DFT results

## rutile GeO2 [P42/mnm], Ir on Ge's site, charge +1, spin 1, about D2h symmetry, nucleus: Ge with 6 O at 1.87 to 1.95 Å, 3.47 Å from the atom with the most spin, mean of 4 alike
DD-PBE0 on HSE06 geometries results
⁷³Ge quadrupolar coupling constant: 19.3 MHz
net unpaired spin inside the atomic Voronoi polyhedron: -0.001 electrons